CaC6 (P6/mmm) (spin-orbit: if heavy) was studied in r2SCAN meta-GGA, where its α²F-weighted log-average phonon energy from r2SCAN, including any correction for SOC equals 25.7 meV, its defect-free London length λ_L calculated with r2SCAN, including the spin-orbit correction if any equals 47 nm, its ξ_0 (clean limit, r2SCAN + any SOC correction) equals 27 nm, its relative spread of the superconducting gap over the Fermi surface (r2SCAN, with any SOC correction) equals 46 %, its r2SCAN λ⟨ω²⟩ with spin-orbit correction where applied equals 4674 meV² and its defect-free depairing current density j_dp equals 172 MA/cm².
Ga2Ti2O7 (I4/m) was studied in r2SCAN meta-GGA, where its E_form equals -2.8 eV per atom.
Within Boltzmann equation in r2SCAN+U, Sr2W2O7 (C2/c) (temperature: 300) is found to have a r2SCAN+U average phonon linewidth-to-frequency ratio at 300 K of 6.1 % and a coherence fraction κ_C/κ_L at 300 K (r2SCAN+U, BTE) of 34.49 %.
Mg13ZnSe14 (P3m1) (gap: G0W0, wavelength: 589, thickness: 500) was studied in r2SCAN with independent particles and G0W0's gap, where absorption reaches 1 per μm (remark: by direct transitions alone, 1.04 eV above the indirect gap), where its photon energy at α = 1 × 10⁴ cm⁻¹ equals 2.86 eV.
CuGeF6 (P-1) was studied in r2SCAN+U, where its atomic volume equals 12 Å^3/atom.
Within r2SCAN meta-GGA, Ti8CN7 (Fm-3m) is found to have a bulk modulus of 293 GPa.
Within r2SCAN meta-GGA, CaCu2Al (P6_3/mmc) is found to have an atomic volume of 19 Å^3/atom.
HfZr2N (Cmc2_1) was studied in r2SCAN meta-GGA, where its E_form equals -1.0 eV per atom.